[rev-vdW-DF2] reaction Ru(CH3C(O)CHC(CH2)O)(acac)(CO)2* → Ru(acac)(CO)2* + CH3C(O)CHC(CH2)O* on Al/Ru-terminated RuAl(110), acac: acetylacetonate (remark: this method puts whole depositions too far uphill): ΔrE for separately adsorbed species = -0.60 eV
[RPBE//r2SCAN+rVV10] clean GaAs(001)-c(4×4)β, reaction GeH4(g) → GeH3* + H* (dissociative adsorption) at the two atoms of one dimer (bare As and bare As), the dimer is the middle one of its block, 1.28 nm² cell (remark: not checked against measurements): precursor-state adsorption energy before reaction (negative = bound) = 0.18 eV
[RPBE ΔSCF on r2SCAN+rVV10 geometries] Ru(0001)-(2×2) with 0.25 ML of O in hcp sites, C atom (bonded to 2 H, N and C; one of 2 alike) of intact adsorbed SiH3(NEt2), coverage 0.99 × 10¹⁴ cm⁻² (remark: its lab check passed, but had no case like this; at best metastable, as a reacted form is lower; the hole is probably overscreened in this small cell): binding energy of the C 1s photoemission line (zero at the Fermi level, calibrated using one measured line) = 285.72 eV
[G0W0@ωB97X-D3(BJ)//ωB97X-D3(BJ)] gaseous CrO2Cl, name: chlorodioxochromium (remark: not checked against measurements): EB of occupied level 1 (numbered from the HOMO, degenerate levels grouped) = 11.3 eV, EB of occupied level 2 (numbered from the HOMO, degenerate levels grouped) = 12.1 eV, EB of occupied level 3 (numbered from the HOMO, degenerate levels grouped) = 12.2 eV, EB of occupied level 4 (numbered from the HOMO, degenerate levels grouped) = 12.7 eV, EB of occupied level 5 (numbered from the HOMO, degenerate levels grouped) = 12.8 eV, EB of occupied level 6 (numbered from the HOMO, degenerate levels grouped) = 12.9 eV
[hybrid DFT (HSE06)] oxygen vacancy (V_O) in the vicinity of the Al2SiO5/GaN(0001) interface, GaN(000-1) N-face/amorphous Al2SiO5, interface 2, 3.3 Å into the Al2SiO5, site with 1 Al + 1 Si nearest neighbours (remark: one site in one model): net spin magnetic moment in charge state +1 = 1 μB, d(Al–Al), shortest across the vacancy in the +1 charge state = 3.24 Å, largest Hirshfeld-projected spin on any one atom, an Si atom, charge state +1 = 0.46 μB
[rev-vdW-DF2//r2SCAN+rVV10] rearranged form of amorphous Si3N4 with NH2 and NH, after adsorbing 5.2 HF per nm², reaction HF(g) → HF(surface, split or whole), 1.16 nm² cell (remark: not checked against measurements; a rebuilt layer, which a real surface needn't reach; its edge-sharing tetrahedra may be unusually reactive; one patch of a glass that a learned potential made; the starting surface has a lower form): mean reaction energy between 3.4 nm⁻² and this coverage = -1.31 eV
[r2SCAN+rVV10] bare TiN(100) surface, Cl atom (bonded to W, and to Ti of the surface; Cl-W 2.41 Å, Cl-surface Ti 2.43 Å; one of 2 alike) of intact adsorbed WOCl4, coverage 0.86 × 10¹⁴ cm⁻²: perpendicular height above the outermost heavy atom of the adsorbate-free substrate = 2.4 Å
[hybrid DFT (HSE06)] wurtzite GaN (P63mc), Be on Ga's site next to P on N's site, charge 0, spin 1/2, about Cs symmetry, nucleus: N with 1 Be at 1.73 Å and 3 Ga at 1.96 to 1.97 Å, 2.99 Å from the atom with the most spin, mean of 2 alike: Np↑ − Np↓ in the atom's PAW sphere = 0.052 electrons
[DD-PBE0 on HSE06 geometries] α-quartz SiO2 (P3221), Cd on Si's site, charge -1, spin 1/2, about C1 symmetry, nucleus: Si with 4 O at 1.60 to 1.66 Å, 1.66 Å from the atom with the most spin: net unpaired spin inside the atomic Voronoi polyhedron = -0.003 electrons
[DFT (r2SCAN)] amorphous Ga2O3 (a-Ga2O3), Ga atom (with a share of the trapped electrons; neighbours O at 1.85, 1.93 and 1.99 Å; nearest metal Ga at 2.47 Å; 1.46 Å from the defect) at an O vacancy with one H 2.4 Å away (charge -1; as H on metal; the missing O was bonded to 4 Ga; the metals nearest to the vacant site are Ga at 1.2 Å, Ga at 1.5 Å, Ga at 3.2 Å, Ga at 3.4 Å and Ga at 3.4 Å) (remark: such values missed their lab check; a learned potential made the glass; metals trap two of the electrons): ⁷¹Ga quadrupole coupling constant (C_Q) = 25.2 MHz, quadrupole asymmetry parameter η = 0.44
[DFT (r2SCAN)] a-InGaZnO (In:Ga:Zn = 3:2:1), O atom (bonded to 2 In and 1 Ga; 3.47 Å from the defect) at interstitial H (charge +1; as a hydroxyl; nearest metals Ga at 2.4 Å, Zn at 2.7 Å, In at 2.7 Å, Ga at 2.8 Å and In at 3.2 Å) (remark: not checked against measurements; a learned potential made the glass; without the cell's charged background, about 0.2 eV higher per unit of positive charge; with the core hole its sign may differ): O 1s binding energy shift in the initial-state approximation, relative to the O mean in the pristine film = -0.15 eV, initial-state contribution to the O 1s binding energy shift, referenced to the same atom with no defect present = 0.11 eV
[DD-r2SCAN] m-hafnium(IV) oxide, complex of a Ti dopant on a Hf site and the N interstitial (Ti_Hf–N_i), M_tot = 1 μ_B at q = -2, M_tot = 0 μ_B at q = -3, metastable state at q = -2 (remark: one charge is never the lowest (negative U); the same atoms are lower as another defect; the host also self-traps holes; such barriers missed their lab check, and real ones can be far lower): Marcus barrier for valence-band hole capture by the -3 charge state = 0.35 eV
[PBEsol ΔSCF on r2SCAN+rVV10 geometries] a-Ta2O5 (4.7 OH/nm²), surface O atom (bonded to H and Ta, and to Ta of the adsorbate; level with the adsorbate-free surface's top heavy atom) beside the adsorbed product of the step O-Ta(NMe2)4* + H2O → O-Ta(NMe2)3(OH)* + HNMe2 (earlier: Ta(NMe2)5 binds at O-H and loses NMe2 as HNMe2), coverage 0.79 × 10¹⁴ cm⁻² (remark: its lab check passed, but had no case like this; one small patch, and a learned potential made the glass; the surface is metastable, as it has a lower form; the product may have lower forms): O 1s core-level binding energy (CLBE, from the surface's pre-adsorption vacuum level, aligned to one measured peak) = 536.83 eV, O 1s core-level shift with respect to the substrate line = 1.49 eV
[hybrid DFT (HSE06)] interfacial N dangling bond backed by two Si and one Ga, with H added, in Si3N4 on the polar faces of GaN, 1.3 Å from the Ga-face GaN (0001) interface (interface 1) into the amorphous Si3N4 (remark: one site in one model; a lower structure may be missing; not checked against measurements): passivation reaction energy relative to H2 molecules, with the Fermi level at GaN midgap (negative if exothermic) = -1.69 eV
[hybrid DFT (HSE06)] cubic diamond (carbon), Zr on a lattice site (Zr_C), charge -1, spin 1/2, about D2d symmetry, nucleus: Zr with 12 C at 1.93 to 2.60 Å, part of the defect and with the most spin (remark: hardly checked against measurements for such a metal; much of the isotropic part may be the PAW potential's error; the isotropic part is numerically unsure by about 3 MHz; the orbital term is left out, and may be large; the isotropic part lacks core polarization): isotropic ⁹¹Zr HFCC = 50.4 MHz
[LAK with a full core hole on r2SCAN geometries] amorphous InGaZnO4 (cooled at 270 K/ps), O atom (neighbours Zn at 1.98 Å (which has 4 O), Zn at 2.11 Å (3 O), In at 2.13 Å (6 O), In at 2.16 Å (5 O); 2.82 Å from the defect) at an O vacancy (charge 0; the missing O was bonded to 2 In and 1 Zn; nearest metals Zn at 1.7 Å, In at 1.8 Å, In at 2.3 Å, Ga at 3.2 Å and Ga at 3.2 Å), 1 eV broadening, energy scale calibrated to ZnO's measured peak (remark: not checked against measurements; a learned potential made the glass): O K-edge absorption intensity at the top of peak 1 of 2 (as a cross section) = 0.89 Mb, cross section at the 2nd of 2 maxima in the O K-edge NEXAFS = 0.87 Mb
[r2SCAN ΔSCF] a-InGaZnO (In:Ga:Zn = 1:1:4), Zn atom (with a share of the trapped electrons; neighbours O at 1.93, 2.07 and 2.08 Å; nearest metal Zn at 2.59 Å; 1.62 Å from the defect) at an O vacancy (charge 0; the missing O was bonded to 4 Zn; nearest metals Zn at 1.6 Å, Zn at 1.7 Å, Zn at 1.8 Å, Zn at 1.8 Å and Ga at 3.5 Å) (remark: not checked against measurements; a learned potential made the glass): Zn 2p BE shift vs. mean Zn BE of the defect-free film = 0.53 eV
[LAK on r2SCAN geometries] amorphous In-Zn oxide (In:Zn = 5:1), Zn atom (bonded to 4 O; 2.55 Å from the defect) at interstitial H (charge -1; as a hydroxyl; nearest metals Zn at 2.5 Å, Zn at 2.7 Å, In at 2.8 Å, In at 2.8 Å and In at 2.9 Å) (remark: such values missed their lab check; a learned potential made the glass; it may ionize in a larger cell; metals trap two of the electrons, and in HSE06 such forms are almost never as stable as charge +1): ⁶⁷Zn quadrupolar coupling constant C_Q = -22.1 MHz
[rev-vdW-DF2] the reaction cyclo[C(O)CH2CH2CCHCH2CH2CH]* + O* → cyclo[C(O)CCH2CH2CHCCH2CH2]* + OH* on Pt(111) (remark: not checked against measurements): ΔrE for separately adsorbed species = -0.08 eV
[DD-PBE0 on HSE06 geometries] hexagonal La2O3 (P-3m1), Si on La's site next to interstitial O, charge +2, spin 1/2, about Cs symmetry, nucleus: Si with 4 O at 1.65 to 1.68 Å, part of the defect, 2.96 Å from the atom with the most spin: net unpaired spin inside the atomic Voronoi polyhedron = -0.001 electrons
[DFT (PBEsol)] perovskite-type BaZrO3 with 2 Y on the Zr sublattice and 1 vacancy on the O sublattice per 8 formula units, most stable arrangement identified, unstressed, Pmm2 (No. 25) (remark: not checked against measurements): calculated band gap = 2.64 eV
[r2SCAN+rVV10 on r2SCAN geometries] an extra Mn atom in porous organosilicate glass (SiCOH) with two methyl groups to three Si, charge 0, mean over cells (remark: not checked against measurements; the glass is a bond-switching model): Em for migration 10 Å away from the lowest-energy site = 1.85 eV
[DD-r2SCAN] diamond cubic Si (Fd-3m), Bi on Si's site next to interstitial F, net spin 0 μB at charge +2 and 1 μB at charge +1 (remark: one charge is never the lowest (negative U); the pair isn't bound at some charges; such values missed their lab check): vertical photoionisation energy for electron release from charge state +1 = 0.61 eV, vertical emission energy for radiative hole capture at charge state +1 = 0.54 eV
[HSE06//r2SCAN+rVV10] one carbon atom adsorbed on a 1T-phase SnS2 monolayer (remark: the same calculation in r2SCAN+rVV10 missed its lab check on barriers; the adatom is metastable, as it's lower once it enters or rearranges the surface; it may sink or react before it hops; the program warned about an electronic state; may depend on the cell and k-mesh; assumes that the spin changes freely along the path): lowest hopping diffusion barrier = 1.517 eV
[r2SCAN+rVV10] a shorted capacitor of tetragonal (P4mm) PbZr0.5Ti0.5O3 (001) between Au(001) electrodes, 16 cation planes thick, ending in (Zr,Ti)O2 below and PbO above, ordered alloy, fcc Au strained to fit the film, abrupt single-domain model, at the bottom electrode (remark: this method missed its lab check; sensitive to the k-mesh; includes any change in the interface's bonding): electron barrier change ΔΦn upon polarization switching (away from the electrode minus toward it) = 1.26 eV, effective screening length of the metal–ferroelectric interface = 0.079 Å
[DFT (r2SCAN)] wolfram (W) (Pm-3n), A15 phase, pure shear stress on the (001) plane in the [110] direction (remark: past the first instability in r2SCAN): strain perpendicular to the slip plane at a shear strain of 28% = 1.2 %
[RPBE on rescaled r2SCAN geometries] zirconium trialuminide (Al3Zr) (I4/mmm), substrate-free layer, 1.27 nm thick, parallel to the (110) plane, D0₂₃ structure, symmetric 9-layer slab ending in Al layers on each face (remark: not checked against measurements): E − E_bulk per atom (0 K, μ of excess atoms set to that of metallic Al) = 0.187 eV per atom, 0 K surface excess energy per nominal area with a metallic Al reservoir for off-stoichiometric atoms = 1.08 J/m^2
[ωB97X-D3(BJ)] gaseous Co(tmeda)(CH3)Cl, tmeda: tetramethylethylenediamine: dipole moment = 7.97 D
[r2SCAN+rVV10] aniline adsorbed on Ge(100)-(2×1), with one SH and one H on each dimer, and every SH on the same side of the row, non-dissociative adsorption, θ = 0.78 nm⁻²: E_def,surf = 0.02 eV, E(adsorbate in adsorbed geometry) − E(relaxed free adsorbate) = 0.00 eV, E_int between the deformed adsorbate and surface = -0.68 eV, nonlocal vdW term of the adsorption energy = -0.31 eV
[r2SCAN with half a core hole] a-InGaZnO (In:Ga:Zn = 5:1:6), O atom (neighbours Zn at 1.82 Å (which has 3 O), In at 2.09 Å (5 O), In at 2.10 Å (5 O)), melt-quench model no. 5, without defects, 1 eV smearing, energy calibration from the experimental ZnO peak position (remark: not checked against measurements; a learned potential made the glass): O K-edge absorption intensity at the top of peak 1 of 3 (as a cross section) = 1.14 Mb, cross section at the 2nd of 3 maxima in the O K-edge NEXAFS = 0.71 Mb, absolute height of the 3rd of 3 oxygen K-edge absorption peaks = 0.54 Mb
[binary-encounter-Bethe (BEB) theory on G0W0 levels//ωB97X-D3(BJ)] gaseous Sb(OH)2, name: dihydroxoantimony (remark: not checked against measurements): Maxwellian EII rate coefficient at kT_e = 2 eV = 3.9e-16 m³/s, Maxwellian EII rate coefficient at kT_e = 3 eV = 2.5e-15 m³/s, Maxwellian EII rate coefficient at kT_e = 5 eV = 1.4e-14 m³/s, Maxwellian EII rate coefficient at kT_e = 10 eV = 6.3e-14 m³/s
[TASK] Zn interstitial near the amorphous HfO2/amorphous InGaZn4O7 interface, 7.1 Å into the amorphous InGaZn4O7 from interface 2, bonded to 4 O + 1 Zn at charge +2 (remark: one site in one model; shallow levels aren't counted): stable charge state q for any EF in the a-InGaZn4O7 gap = 2 e